- alpha-cristobalite SiO2 (101) surface carrying 4.9 × 10¹⁴ single silanols/cm², band of the bend of OH bonded to Si (mixed with the Si-O stretch of OH bonded to Si; motion of the slab's own bonds; the 3rd highest in wavenumber of 3 such; 2 modes per cell) at the reacting site before the step Hf-O-H* + HfCl4 → Hf-O-HfCl3* + HCl (earlier: HfCl4 binds at O-H and loses Cl as HCl, then H2O replaces the grafted group's Cl with OH, releasing HCl (three times)), 1.6 nm² per periodic cell: r2SCAN+rVV10 (remark: such values missed their lab check in r2SCAN+rVV10) ω_harm (intensity-weighted mean) 886 cm^-1